## SnTe2Zn, isolated sheet, two monolayers in the same orientation, tellurium above zinc
PBE+D3(BJ) results
interlayer binding energy E_b of the two sheets: 0.328 J/m²

## Sb2Se2Te, isolated sheet
HSE06 hybrid DFT results
calculated E_g^dir: 1.274 eV

## CoNiPt [No. 156]
DFT (PBE) results
total magnetic moment per atom: 0.89 μB/atom

## Y2Ag2MgSn [P3m1], 2 + 2 superlattice
r2SCAN meta-GGA results
mass density: 6.217 g/cm^3
mean nearest-neighbour distance: 2.892 angstrom
unit-cell parameter a: 4.730 angstrom
unit-cell parameter c: 14.79 angstrom
Sn–neighbour distance averaged over the 10 closest atoms: 3.146 angstrom
Mg–neighbour distance averaged over the 10 closest atoms: 3.130 angstrom

## AgCu2Sn [No. 156]
DFT (PBEsol) results
mean atomic volume: 16.3 A^3/atom

## O2Sr [No. 63]
DFT (PBEsol) results
conduction-band effective mass: 1.08 m0

## AgKO6Ta2 [No. 123], 1/1 superlattice
DFT (PBEsol) results
conduction-band effective mass: 0.39 m0

## O2Sn, isolated sheet, parallel-stacked bilayer, O on top of O
SevenNet-l3i5+D3(BJ) (machine-learned potential) results
interlayer binding energy E_b of the two sheets: 0.149 J/m²

## NiPd2Si4Ti [No. 6]
DFT (PBE) results
Pd–neighbour distance averaged over the 10 closest atoms: 2.706 angstrom

## CuGeO2 [No. 156]
MACE-MPA-0 (machine-learned potential) results
mean atomic volume: 13.1 A^3/atom

## GaTe, isolated sheet, bilayer, 180° twist, Te on top of Ga
PBE0@PBE results
calculated E_g^dir: 2.579 eV

## Bi2SSe2, sheet, two layers, parallel, Se over Se
r2SCAN+rVV10 results
IP: 5.98 eV